First-principles data

DFT (r2SCAN) predicts that Ca2YC6 (space group C2/m) (anion: C) has an energy of hydrolysis to CH4 of -3.57 eV per H₂O.